Computed values

| Crystal | System | Functional | Remark | Result |
|---|---|---|---|---|
| p(2×1)-O/Mo(110) (0.5 ML, threefold hollow) | C atom (in C5HF6O2; bonded to 3 F and C; one of 2 alike) of reacted hexafluoroacetylacetone (enol) (split into C5HF6O2 (on Mo) and H (on O)), at a coverage of 0.89/nm² | RPBE ΔSCF on r2SCAN+rVV10 geometries | not checked against measurements; other products may be lower | core-level C 1s binding-energy shift (relative to C bonded to 3 F and C in gaseous Hhfac, a mean over 2 such atoms, after adding the adsorbate-free surface's work function) -2.64 eV |
| α-Al2O3(0001) with mixed termination after chlorination, 5.1 terminal Cl and 5.1 bridging OH per square nanometre | C atom (in C9H24HfN3; bonded to 3 H and N; one of 3 alike) of the adsorbed product of the step O-H* + Hf(NEtMe)4 → O-Hf(NEtMe)3* + HNEtMe, at a coverage of 0.73/nm² | PBEsol ΔSCF on r2SCAN+rVV10 geometries | not checked against measurements; the product may have lower forms | C 1s core-level shift (CLS) vs. C bonded to 3 H and N in gas-phase TEMAH, averaged over 4 such atoms 1.23 eV |
| bare Ru(0001) surface | C atom (bonded to 2 H and 2 C; one of 2 alike) of intact adsorbed butanal, at a coverage of 0.99/nm² | r2SCAN ΔSCF on r2SCAN+rVV10 geometries | not checked against measurements | core-level C 1s binding-energy shift (relative to C bonded to 2 H and 2 C in gaseous butanal, a mean over 2 such atoms, after adding the adsorbate-free surface's work function) -1.26 eV; initial-state part of the C 1s shift (relative to C bonded to 2 H and 2 C in gaseous butanal, a mean over 2 such atoms, after adding the adsorbate-free surface's work function) 1.10 eV; final-state (screening) part of the C 1s shift (relative to C bonded to 2 H and 2 C in gaseous butanal, a mean over 2 such atoms, after adding the adsorbate-free surface's work function) -2.36 eV |
| hydroxylated monoclinic HfO2(-111), with 2.3 terminal OH, 2.3 bridging OH and 2.3 H2O per nm² | C atom (bonded to 3 H and C; one of 2 alike) of intact adsorbed iPrOH, coverage 0.76 per nm² | PBEsol ΔSCF on r2SCAN+rVV10 geometries | not checked against measurements | C 1s CLS referenced to C bonded to 3 H and C in the free iPrOH molecule, mean of 2 such atoms -0.50 eV |
| bare Ta(110) surface | C atom (bonded to H, N and C, and to Ta of the surface; C-N 1.45 Å, C-C 1.50 Å, C-surface Ta 2.35 Å) of intact adsorbed pyridine, at a coverage of 0.81/nm² | PBEsol ΔSCF on r2SCAN+rVV10 geometries | not checked against measurements | core-level C 1s binding-energy shift (relative to C bonded to H, N and C in gaseous pyridine, after adding the adsorbate-free surface's work function) -1.70 eV |
| bare TiN(100) | C atom (in C9H24N3Zr; bonded to 2 H, N and C; C-N 1.45 Å, C-C 1.53 Å; one of 2 alike) of the adsorbed product of the step Zr(NEtMe)4 → Zr(NEtMe)3* + NEtMe*, coverage 0.86 per nm² | RPBE ΔSCF on r2SCAN+rVV10 geometries | not checked against measurements; the product may have lower forms; the hole is probably overscreened in this small cell | core-level C 1s binding-energy shift (relative to C bonded to 2 H, N and C in gaseous Zr(NEtMe)4, after adding the adsorbate-free surface's work function) -1.55 eV |
| clean cubic TaN(100) in a distorted geometry | C atom (bonded to 2 H and 2 C) of intact adsorbed EtCOOH, at a coverage of 0.65/nm² | PBEsol ΔSCF on r2SCAN+rVV10 geometries | not checked against measurements; the thin slab distorts; the surface is metastable, as it has a lower form; the slab is probably too thin, so it may be 0.4 eV off; at best metastable, as a reacted form is lower; the hole is probably overscreened in this small cell | core-level C 1s binding-energy shift (relative to C bonded to 2 H and 2 C in gaseous EtCOOH, after adding the adsorbate-free surface's work function) -1.97 eV |
| bare AlN(10-10) | C atom (bonded to H and 2 C, and to Al of the surface; C-C 1.41 to 1.48 Å, C-surface Al 2.31 Å) of adsorbed Pt(MeCp)Me3 (with a ligand detached from its metal), coverage 1.08 per nm² | HSE06 ΔSCF on r2SCAN+rVV10 geometries | not checked against measurements; partly dissociated, with a bond stretched by over 18% | core-level C 1s binding-energy shift (relative to C bonded to H, 2 C and Pt in gaseous Pt(MeCp)Me3, 1.42, 1.43 and 2.33 Å from its heavy neighbours) -0.82 eV |